Calculated properties

HSE06@PBE gives tetragonal Li₃PS₄ (space group I-42m) (+1.5% biaxial strain in (110), no Poisson relaxation) a theoretical lowest direct band-gap energy E_dir of 3.866 eV. DFT-LDA predicts that GeS2 (space group I-42d) (+3% uniaxial strain along [110]) has a theoretical lowest direct band-gap energy E_dir of 2.422 eV.